Calculated properties

r2SCAN + Kubo-Greenwood on PBEsol geometries run on amorphous W60B15N25, melt-quenched, atoms at rest (remark: this method missed its lab check on glasses; some light atoms bonded to each other; a learned potential made the glass) finished: residual resistivity = 186 μΩ cm
PBEsol + Kubo-Greenwood run on cubic copper (Fm-3m, #225), random distribution of Zr on the Cu sublattice, 12.0 defects per 100 lattice sites, static lattice, directionally averaged finished: residual resistivity = 113 μΩ cm, residual resistivity per defect concentration = 9.4 μΩ cm per % of sites
PBEsol + Kubo-Greenwood run on cubic tantalum (Im-3m, #229), random distribution of Pd on the Ta sublattice, 3.0 defects per 100 lattice sites, static lattice, directionally averaged finished: residual resistivity = 9.8 μΩ cm, residual resistivity per defect concentration = 3.3 μΩ cm per % of sites
LDA + Kubo-Greenwood on PBEsol geometries run on cubic rhodium metal (Fm-3m, #225), random distribution of Nb on the Rh sublattice, 2.9 defects per 100 lattice sites, static lattice, directionally averaged finished: residual resistivity = 7.4 μΩ cm, residual resistivity per defect concentration = 2.6 μΩ cm per % of sites